DFT results

Within r²SCAN+rVV10 with HSE06 band edges, K₃Na₂SnP₃ [No. 64] is found to have a p-type Fermi-level pinning energy relative to the valence band maximum of 0.16 eV and a depth of the n-type pinning level below E_C of -0.17 eV. alpha-zinc diphosphide [No. 96] was studied in r²SCAN with HSE06 band edges (remark: only lower bounds), where its p-type Fermi-level pinning energy relative to the valence band maximum equals -0.30 eV and its depth of the n-type pinning level below E_C equals -0.34 eV. Within r²SCAN with HSE06 band edges, IrSb2 [P21/c] is found to have a p-type Fermi-level pinning energy relative to the valence band maximum of -0.78 eV and a depth of the n-type pinning level below E_C of -0.87 eV. Within r²SCAN with HSE06 band edges, skutterudite Co2Ge3S3 [R-3] is found to have a p-type Fermi-level pinning energy relative to the valence band maximum of -0.96 eV and a depth of the n-type pinning level below E_C of 0.15 eV. Within r²SCAN+rVV10 with HSE06 band edges, CsTeSe₃ [No. 14] is found to have a p-type Fermi-level pinning energy relative to the valence band maximum of -0.65 eV. arsenopyrite-type RuSbS was studied in r²SCAN with HSE06 band edges, where its p-type Fermi-level pinning energy relative to the valence band maximum equals -0.40 eV and its depth of the n-type pinning level below E_C equals -0.24 eV. Ti₂Ru₃As₂ [No. 160] was studied in r²SCAN with HSE06 band edges, where its p-type Fermi-level pinning energy relative to the valence band maximum equals 0.00 eV and its depth of the n-type pinning level below E_C equals 0.58 eV. Within r²SCAN with HSE06 band edges, BaGeTeO₆ [No. 149] (remark: only lower bounds) is found to have a p-type Fermi-level pinning energy relative to the valence band maximum of 1.86 eV and a depth of the n-type pinning level below E_C of 0.51 eV. W₂O₃(PO₄)₂ [No. 62] was studied in r²SCAN with HSE06 band edges, where its p-type Fermi-level pinning energy relative to the valence band maximum equals 1.96 eV. Within r²SCAN with HSE06 band edges, rhombohedral LaAlO3 [R-3c] is found to have a p-type Fermi-level pinning energy relative to the valence band maximum of 0.91 eV and a depth of the n-type pinning level below E_C of 0.11 eV. K₂Ag₄S₃ [No. 12] was studied in r²SCAN with HSE06 band edges (remark: only lower bounds), where its p-type Fermi-level pinning energy relative to the valence band maximum equals -0.49 eV and its depth of the n-type pinning level below E_C equals 0.30 eV. Bi₃InMo₂O₁₂ [No. 15] was studied in r²SCAN with HSE06 band edges, where its p-type Fermi-level pinning energy relative to the valence band maximum equals 1.41 eV. Within r²SCAN+rVV10 with HSE06 band edges, ottemannite ditin trisulfide is found to have a p-type Fermi-level pinning energy relative to the valence band maximum of -0.06 eV and a depth of the n-type pinning level below E_C of -0.08 eV.